| crystal | symmetry | system | method | result |
|---|---|---|---|---|
| insoluble anhydrite (CaSO4) | - | ε_biax = -2.4% in the (001) plane | r2SCAN | hole eff. mass (directional harmonic avg.) 3.137 mₑ; energy relative to the unstrained structure 10.00 meV per atom; ⟨σ∥⟩ (tension positive) -5.104 GPa |
| TiSn2S3Se3 | P3m1 | +1.6% biaxial strain in the (0001) plane | PBE+D3(BJ) | perpendicular strain ε⊥ along the (0001) normal -1.295 % |